Simulation summary

Ru(CH3NC(CH3)NCH2)(Me-amd)(CO)2 adsorbed on Al-terminated RuAl(100), Me-amd: N,N'-dimethylacetamidinate
functional: rev-vdW-DF2
remark: some starts fell apart, so it may be short-lived
d_min(Ru–Al), adsorbate Ru to surface Al: 2.83 Å
d_min(C–Al), adsorbate C to surface Al: 2.06 Å
d_min(N–Al), adsorbate N to surface Al: 1.97 Å
largest Ru-N bond length inside the adsorbate: 2.28 Å
largest C-N bond length inside the adsorbate: 1.53 Å
r(C–C) within the adsorbate: 1.51 Å